First-principles data

When Cu2Hg2SF6 (Fd-3m) is calculated with r2SCAN, the density of states at the Fermi level is 0.29 per eV per atom.
We ran r2SCAN on HfTi₄N₄ (I4/m, tetragonal) and found that its density of states at the Fermi level is 0.48 per eV per atom.
We ran r2SCAN on Y₄CO₃ (P2/c, monoclinic) and found that its density of states at the Fermi level is 0.25 per eV per atom.
We ran r2SCAN+rVV10 on Ca₂SnS (R3̄m, rhombohedral) and found that its density of states at the Fermi level is 0.17 per eV per atom.